First-principles data

(001)-oriented Sr2PO3N surface (Pnma), terminated by Sr over 2 O | r²SCAN | γ_surf: 0.91 J m⁻²
(001)-oriented TaIr surface (Pmma), terminated by Ta over 2 Ir | r²SCAN | γ_surf: 2.58 J m⁻²